Calculated properties

Within SevenNet-l3i5 (machine-learned potential), Co1 N2 Ti4 Zn1 (Amm2) (remark: doubtful: the cell and its end members may not have kept one structure) is found to have a ΔE_mix vs. Cmcm Ti2ZnN and Cmcm Ti2CoN of 25.40 meV per atom.